Simulation summary

With HSE06, we obtain for CsSrCO3F (space group P-6m2) (-1% biaxial strain in the (11-20) plane) a calculated minimum direct energy gap of 6.048 eV, a strain energy of 1.221 meV per atom and a ⟨σ_∥⟩ (tension positive) of -0.890 GPa.

With r2SCAN, we obtain for CoPd2Zn (space group P4mm) (+0.75% biaxial strain in the (001) plane) a volume of 14 Å³ per atom.

With MACE-MPA-0 (machine-learned potential), we obtain for MoIrRu3Ni3 (space group P-4m2) (remark: without LO-TO splitting) a highest optical phonon frequency at Γ of 198 1/cm.

With rev-vdW-DF2, we obtain for Nb3W (space group Immm, no. 71) a density of states N(E) averaged over approximately E_F ± 0.2 eV of 1.054 states/eV per atom and an average band velocity magnitude at E_F of 4.684 10⁵ m/s.